DFT results

We ran ωB97M-V//ωB97X-D3(BJ) on gaseous GeH2(NMe2) (name: (dimethylamido)dihydridogermanium) and found that its Ge 4p character of the excess-electron orbital in the relaxed anion is 64 %, its Ge 4s character of the excess-electron orbital in the relaxed anion is 19 %, its H 1s character of the excess-electron orbital in the relaxed anion is 12 % and its RMS radius of the excess-electron orbital in the relaxed anion is 1.8 Å. When gaseous GeEt3 (name: triethylgermanium) is calculated with ωB97M-V//ωB97X-D3(BJ), the Ge 4p character of the excess-electron orbital in the relaxed anion is 57 %, the Ge 4s character of the excess-electron orbital in the relaxed anion is 18 %, the C 2p character of the excess-electron orbital in the relaxed anion is 12 %, the H 1s character of the excess-electron orbital in the relaxed anion is 8 % and the RMS radius of the excess-electron orbital in the relaxed anion is 2.0 Å. We ran ωB97M-V//ωB97X-D3(BJ) on gaseous Ge(hmds) (name: (bis(trimethylsilyl)amido)germanium) and found that its Ge 4p character of the excess-electron orbital in the relaxed anion is 90 %, its N 2p character of the excess-electron orbital in the relaxed anion is 7 % and its RMS radius of the excess-electron orbital in the relaxed anion is 2.1 Å. We ran ωB97M-V//ωB97X-D3(BJ) on gaseous Ge(NH2) (name: amidogermanium) and found that its Ge 4p character of the excess-electron orbital in the relaxed anion is 89 %, its N 2p character of the excess-electron orbital in the relaxed anion is 8 % and its RMS radius of the excess-electron orbital in the relaxed anion is 2.2 Å.